| compound | symmetry | functional | remark | out-of-plane (c-axis) ρλ product [10⁻¹⁶ Ω m²] |
|---|---|---|---|---|
| Hf2CoPtGe2 | P3m1, no. 156 | r2SCAN | - | 44.30 |
| ordered Sr0.5Ca0.5AuGa | P-3m1, no. 164 | r2SCAN | - | 23.88 |
| SrCu | R-3m, no. 166 | PBEsol | - | 19.23 |
| Y2CoPdC | P4/mmm | r2SCAN | - | 7.885 |
| Ru2Ir | P63/mmc | r2SCAN | - | 4.906 |
| Ca2Ag3 | P-3m1, no. 164 | PBEsol | - | 14.97 |
| CaCu2As2 | P-3m1, no. 164 | PBEsol | - | 30.22 |
| La2Cu | I4/mcm, no. 140 | PBEsol | doubtful: two programs disagree under PBEsol | 12.00 |
| Au4Si | I-42m, no. 121 | PBEsol | - | 27.25 |
| CuAu2Zn | P4mm, no. 99 | PBEsol | - | 9.707 |
| Ta2CuAl | I4/mmm | r2SCAN | - | 29.67 |
| CaAgGa2Ge | I4mm, no. 107 | r2SCAN | - | 91.52 |
| BaScCu2Ge2 | P-3m1, no. 164 | r2SCAN | - | 33.73 |
| Ba2Sr2Zn | P4/mmm | r2SCAN | - | 26.24 |
| SrAgLaIn | P4mm | r2SCAN | - | 45.77 |
| YAu2Mg2 | I4/mmm, no. 139 | r2SCAN | - | 11.60 |